Computed values

PBEsol+DMFT gives a Si(Al)⁰ center (8-fold site) in Fe5Al4Si (P4/mmm) (40-atom host supercell) a largest lasting moment of a d shell in the paramagnet of 0.557 μB and a largest instantaneous moment of a d shell of 1.711 μB.